DFT results

With SevenNet-0 (machine-learned potential), we obtain for KLiNb2O6 (R32, no. 155) (8 GPa) a mean atomic volume of 11.9 Å³/atom.
With r2SCAN+rVV10, we obtain for Ag3NiAl4 (R3, no. 146) a calculated energy gap of 0.00 eV.
With DFT-LDA, we obtain for tetragonal potassium hexachlorostannate(IV) (uniaxial ε_[001] = +3%, ε_⊥ = 0) an electron effective mass m* of 0.59 m0.
Calculations on PbCd2S3 (Cc, no. 9) (-2.4% axial strain in the [010] direction) with GGA-PBEsol yield a direction-averaged hole mass m_h (harmonic mean) of 1.198 m0, an E_strained − E_unstrained of 0.346 meV/atom and a stress along the uniaxial loading direction (positive for tension) of -0.187 GPa.
Calculations on InB5P2Sb4 (P3m1) with DFT-LDA yield a D(E) averaged from about 0.4 eV below to about 0.4 eV above E_F of 0.088 states/eV per atom.
With PBEsol0, we obtain for B1 lithium hydride a calculated energy gap of 3.90 eV.
Calculations on Ge3C (P-4m2, no. 115) (shear strain of +1.2% between the [100] and [001] directions) with GFN1-xTB (tight binding) yield a D(E) averaged from about 0.2 eV below to about 0.2 eV above E_F of 0.065 states/eV per atom, an E_strained − E_unstrained of 0.412 meV/atom and a shearing stress (τ) of 0.612 GPa.
With GGA-PBEsol, we obtain for BaMgHfZrO6 (Pmmm) a mean atomic volume of 14.0 Å³/atom.
With GGA-PBE, we obtain for InGaN2 (P-4m2, no. 115) a minimum optical phonon frequency ω_min at the Γ point (imaginary modes negative) of 143.5 cm^-1.
Calculations on SrCaZr2O6 (Imm2) with GW (G₀W₀@PBE) yield a calculated energy gap of 5.33 eV.
With PBE+D3(BJ), we obtain for HfSSe (P3m1, no. 156) a mean atomic volume of 22.9 Å³/atom.
With MACE-MPA-0 (machine-learned potential), we obtain for ZrCrN2 (P-6m2, no. 187) a mean atomic volume of 10.5 Å³/atom.